Within RPBE, Zn at the (112̄2)[11̄00] symmetric tilt grain boundary of hcp Ru (1 solute atom per 0.95 nm²) (remark: the same calculation in r2SCAN missed its lab check) is found to have a ΔE_seg for the most stable segregation site, bulk Ru substitutional reference (negative = attractive) of -0.35 eV.